DFT results

1. MnPdOSe (Cm): LDA D_calc 7.778 g/cm3, average nearest-neighbour interatomic distance 2.050 Å, a-axis length 5.182 Å, lattice parameter b 3.083 Å, lattice constant c 7.075 Å, lattice parameter β (conventional cell) 104.4 degrees